Computed values

Within r²SCAN+rVV10, CaAlSnH (calcium aluminum tin hydride) (P3m1, trigonal) is found to have a m$_{h}$* along the heaviest direction of 0.85 m₀, a separation ΔE between the top valence band and the next lower band at the hole band edge of 0.00 eV, a minimum CB to CB+1 separation ΔE$_{min}$ around the CBM of 0.95 eV, a closest approach in energy of the top valence band to the next lower band around the VBM of 0.00 eV, a mean effective mass m* of the heavier charge carrier of 0.29 m₀ and an electron–hole directional contrast of 1.3.

LuAuO$_{2}$ (lutetium gold oxide) (R-3m, rhombohedral) was studied in r2SCAN, where its m$_{h}$* along the heaviest direction equals 2.39 m₀, its separation ΔE between the top valence band and the next lower band at the hole band edge equals 0.84 eV, its minimum CB to CB+1 separation ΔE$_{min}$ around the CBM equals 2.86 eV and its closest approach in energy of the top valence band to the next lower band around the VBM equals 0.74 eV.

Hg$_{3}$In$_{2}$Se$_{5}$I$_{2}$ (P1, triclinic) was studied in r²SCAN+rVV10, where its m$_{h}$* along the heaviest direction equals 1.64 m₀, its separation ΔE between the top valence band and the next lower band at the hole band edge equals 0.06 eV, its minimum CB to CB+1 separation ΔE$_{min}$ around the CBM equals 1.96 eV, its closest approach in energy of the top valence band to the next lower band around the VBM equals 0.00 eV, its energy separation between the CBM and the opposite-spin conduction band edge equals 0.00 eV and its depth of the highest opposite-spin valence state below the valence band maximum equals 0.00 eV.

CsAg$_{3}$S$_{2}$ (cesium silver sulfide) (C2/m, monoclinic) was studied in r²SCAN+rVV10, where its m$_{h}$* along the heaviest direction equals 7.89 m₀, its separation ΔE between the top valence band and the next lower band at the hole band edge equals 0.23 eV, its minimum CB to CB+1 separation ΔE$_{min}$ around the CBM equals 1.16 eV and its closest approach in energy of the top valence band to the next lower band around the VBM equals 0.00 eV.

orthorhombic zinc germanium dinitride was studied in r2SCAN, where its m$_{h}$* along the heaviest direction equals 2.41 m₀, its separation ΔE between the top valence band and the next lower band at the hole band edge equals 0.06 eV, its minimum CB to CB+1 separation ΔE$_{min}$ around the CBM equals 2.43 eV and its closest approach in energy of the top valence band to the next lower band around the VBM equals 0.00 eV.

MgBeSe2 (I-42d) was studied in r2SCAN, where its m$_{h}$* along the heaviest direction equals 0.92 m₀, its hole density-of-states effective mass equals 1.32 m₀, its separation ΔE between the top valence band and the next lower band at the hole band edge equals 0.07 eV and its closest approach in energy of the top valence band to the next lower band around the VBM equals 0.00 eV.

Within r2SCAN, BaMg$_{2}$N$_{2}$ (barium magnesium nitride) (P-3m1, trigonal) is found to have a m$_{h}$* along the heaviest direction of 1.44 m₀, a separation ΔE between the top valence band and the next lower band at the hole band edge of 0.12 eV, a minimum direct CB1–CB2 splitting near the CBM of 3.42 eV, a closest approach in energy of the top valence band to the next lower band around the VBM of 0.03 eV, an energy separation between the CBM and the opposite-spin conduction band edge of 0.00 eV and a depth of the highest opposite-spin valence state below the valence band maximum of 0.00 eV.

Tl$_{5}$TaO$_{5}$ (thallium tantalum oxide) (Cmc2$_{1}$, orthorhombic) was studied in r2SCAN, where its m$_{h}$* along the heaviest direction equals 1.61 m₀, its separation ΔE between the top valence band and the next lower band at the hole band edge equals 0.29 eV, its minimum CB to CB+1 separation ΔE$_{min}$ around the CBM equals 0.30 eV, its closest approach in energy of the top valence band to the next lower band around the VBM equals 0.07 eV, its energy separation between the CBM and the opposite-spin conduction band edge equals 0.00 eV and its depth of the highest opposite-spin valence state below the valence band maximum equals 0.00 eV.

Within r²SCAN+rVV10, InGa$_{2}$AsP$_{2}$ (Imm2, orthorhombic) is found to have a m$_{h}$* along the heaviest direction of 3.03 m₀, a separation ΔE between the top valence band and the next lower band at the hole band edge of 0.14 eV, a minimum CB to CB+1 separation ΔE$_{min}$ around the CBM of 0.36 eV, a closest approach in energy of the top valence band to the next lower band around the VBM of 0.08 eV, an energy separation between the CBM and the opposite-spin conduction band edge of 0.00 eV and a depth of the highest opposite-spin valence state below the valence band maximum of 0.00 eV.

CaMg$_{2}$Sb$_{2}$ (calcium magnesium antimonide) (P-3m1, trigonal) was studied in r2SCAN, where its m$_{h}$* along the heaviest direction equals 0.74 m₀, its separation ΔE between the top valence band and the next lower band at the hole band edge equals 0.19 eV, its minimum CB to CB+1 separation ΔE$_{min}$ around the CBM equals 1.07 eV, its closest approach in energy of the top valence band to the next lower band around the VBM equals 0.11 eV and its highest conduction- or valence-band effective mass m* in any direction with the r2SCAN functional equals 1.25 m₀.

Within r2SCAN, Ac$_{3}$GaO$_{6}$ (actinium gallium oxide) (P2$_{1}$/c, monoclinic) is found to have a m$_{h}$* along the heaviest direction of 8.84 m₀, a separation ΔE between the top valence band and the next lower band at the hole band edge of 0.00 eV, a minimum CB to CB+1 separation ΔE$_{min}$ around the CBM of 0.42 eV, a closest approach in energy of the top valence band to the next lower band around the VBM of 0.00 eV, an energy separation between the CBM and the opposite-spin conduction band edge of 0.00 eV and a depth of the highest opposite-spin valence state below the valence band maximum of 0.00 eV.

Within r2SCAN, cadmium phosphorus triselenide (P-31m, trigonal) is found to have a m$_{h}$* along the heaviest direction of 1.46 m₀, a separation ΔE between the top valence band and the next lower band at the hole band edge of 0.70 eV, a minimum CB to CB+1 separation ΔE$_{min}$ around the CBM of 0.88 eV, a closest approach in energy of the top valence band to the next lower band around the VBM of 0.45 eV and an average in-plane hole effective mass (r2SCAN) of 0.52 m₀.

Within r²SCAN+rVV10, tetragonal LaBiOS$_{2}$ is found to have a m$_{h}$* along the heaviest direction of 8.54 m₀, a separation ΔE between the top valence band and the next lower band at the hole band edge of 0.14 eV, a minimum CB to CB+1 separation ΔE$_{min}$ around the CBM of 0.00 eV, a closest approach in energy of the top valence band to the next lower band around the VBM of 0.00 eV and a mean effective mass m* of the heavier charge carrier of 0.24 m₀.

Within r²SCAN+rVV10, CsHgCl$_{3}$ (cesium mercury chloride) (P4/mbm, tetragonal) is found to have a m$_{h}$* along the heaviest direction of 0.74 m₀, a separation ΔE between the top valence band and the next lower band at the hole band edge of 0.10 eV, a minimum CB to CB+1 separation ΔE$_{min}$ around the CBM of 3.35 eV, a closest approach in energy of the top valence band to the next lower band around the VBM of 0.00 eV, a maximum electron or hole effective mass over all directions of 0.74 m₀ and a larger of the electron and hole density-of-states effective masses of 0.93 m₀.

K$_{3}$Na$_{3}$H$_{2}$Te$_{2}$ (R-3m, rhombohedral) was studied in r2SCAN, where its m$_{h}$* along the heaviest direction equals 1.56 m₀, its separation ΔE between the top valence band and the next lower band at the hole band edge equals 0.17 eV, its minimum CB to CB+1 separation ΔE$_{min}$ around the CBM equals 0.00 eV, its closest approach in energy of the top valence band to the next lower band around the VBM equals 0.04 eV and its hole Fermi surface complexity factor equals 3.0.

CsGaTe$_{2}$ (cesium gallium telluride) (I-4m2, tetragonal) was studied in r²SCAN+rVV10, where its m$_{h}$* along the heaviest direction equals 26.59 m₀, its separation ΔE between the top valence band and the next lower band at the hole band edge equals 1.23 eV, its minimum CB to CB+1 separation ΔE$_{min}$ around the CBM equals 1.18 eV and its closest approach in energy of the top valence band to the next lower band around the VBM equals 0.68 eV.

NbSe$_{2}$Br$_{2}$ (C2/m, monoclinic) was studied in r2SCAN, where its m$_{h}$* along the heaviest direction equals 5.03 m₀, its separation ΔE between the top valence band and the next lower band at the hole band edge equals 1.10 eV, its minimum CB to CB+1 separation ΔE$_{min}$ around the CBM equals 0.77 eV, its closest approach in energy of the top valence band to the next lower band around the VBM equals 0.84 eV and its average in-plane hole effective mass (r2SCAN) equals 2.81 m₀.

Within r²SCAN+rVV10, BaAg$_{2}$GeS$_{4}$ (I-42m, tetragonal) is found to have a m$_{h}$* along the heaviest direction of 0.89 m₀, a separation ΔE between the top valence band and the next lower band at the hole band edge of 1.57 eV, a minimum CB to CB+1 separation ΔE$_{min}$ around the CBM of 1.89 eV, a closest approach in energy of the top valence band to the next lower band around the VBM of 1.40 eV, a mean effective mass m* of the heavier charge carrier of 0.56 m₀ and an electron–hole directional contrast of 1.2.

Within r²SCAN+rVV10, BaCuSi$_{2}$P$_{3}$ (P2$_{1}$/m, monoclinic) is found to have a m$_{h}$* along the heaviest direction of 2.58 m₀, a separation ΔE between the top valence band and the next lower band at the hole band edge of 0.88 eV, a minimum CB to CB+1 separation ΔE$_{min}$ around the CBM of 0.59 eV, a closest approach in energy of the top valence band to the next lower band around the VBM of 0.67 eV, a mean effective mass m* of the heavier charge carrier of 0.60 m₀ and an electron–hole directional contrast of 5.2.

CsCrH$_{3}$ (cesium chromium hydride) (I4/mcm, tetragonal) was studied in r²SCAN+rVV10 (remark: or more), where its m$_{h}$* along the heaviest direction equals 50 m₀.

Ga$_{4}$P$_{3}$HS (Pmn2$_{1}$, orthorhombic) was studied in r²SCAN+D4 (remark: or more), where its m$_{h}$* along the heaviest direction equals 50 m₀.

Within r²SCAN+rVV10, Zn2GeSiAs4 (C2) is found to have a m$_{h}$* along the heaviest direction of 0.37 m₀, a separation ΔE between the top valence band and the next lower band at the hole band edge of 0.13 eV, a minimum CB to CB+1 separation ΔE$_{min}$ around the CBM of 0.01 eV, a closest approach in energy of the top valence band to the next lower band around the VBM of 0.05 eV, an energy separation between the CBM and the opposite-spin conduction band edge of 0.00 eV and a depth of the highest opposite-spin valence state below the valence band maximum of 0.00 eV.

KLiGa$_{2}$Sb$_{2}$ (potassium lithium gallium antimonide) (P3m1, trigonal) was studied in r²SCAN+rVV10, where its m$_{h}$* along the heaviest direction equals 0.85 m₀, its separation ΔE between the top valence band and the next lower band at the hole band edge equals 0.59 eV, its minimum CB to CB+1 separation ΔE$_{min}$ around the CBM equals 0.60 eV and its minimum direct VB1–VB2 splitting near the VBM equals 0.43 eV.

Within r2SCAN, AgCuI2 (P4/nmm) is found to have a m$_{h}$* along the heaviest direction of 6.79 m₀, a separation ΔE between the top valence band and the next lower band at the hole band edge of 0.00 eV, a minimum CB to CB+1 separation ΔE$_{min}$ around the CBM of 1.64 eV, a closest approach in energy of the top valence band to the next lower band around the VBM of 0.00 eV and a mean in-plane m$_{e}$* (r²SCAN) of 0.27 m₀.